Simulation summary

SOGGA11 run on Sc3FeO (Pm-3m), -0.5% biaxial strain in the (111) plane finished: magnetic moment = 0.22 μB/atom